[r2SCAN on HSE06 geometries] α-alumina [#167], F-F pair (F_O–F_O), charge -1, spin 1/2, about C1 symmetry, nucleus: Al with 5 O at 1.89 to 2.07 Å, 2.61 Å from the atom with the most spin (remark: this charge is never the stable one): aluminum-27 nuclear quadrupole coupling eQV_zz/h = -8.50 MHz, Voronoi spin population of the atom = 0.188 electrons
[DD-PBE0 on HSE06 geometries] wurtzite AlN [P63mc], Ti on Al's site, charge 0, spin 1/2, about Cs symmetry, nucleus: Al with 4 N at 1.86 to 1.90 Å, 3.17 Å from the atom with the most spin, mean of 2 alike: aluminum-27 nuclear quadrupole coupling eQV_zz/h = 2.02 MHz, Voronoi spin population of the atom = 0.005 electrons